zinc-blende BeSe [F-43m], +1.6% biaxial strain in the (110) plane by LDA -> volume 16.9 Å3/atom